{"formula": "α-cristobalite SiO₂(101) with 4.9 Q³ silanols/nm²", "case": "C atom (in C8H20HfN2; bonded to 2 H, N and C; C-N 1.47 Å, C-C 1.53 Å; one of 3 alike) of the adsorbed product of the step O-Hf(NEt2)3* + H → O-Hf(NEt2)2* + HNEt2 (earlier: Hf(NEt2)4 binds at O-H and loses NEt2 as HNEt2), θ = 0.61 nm⁻²", "xc": "HSE06 ΔSCF on r2SCAN+rVV10 geometries", "remark": "not checked against measurements; the product may have lower forms", "core-level C 1s binding-energy shift (relative to C bonded to 2 H, N and C in gaseous Hf(NEt2)4, a mean over 8 such atoms) [eV]": -0.20}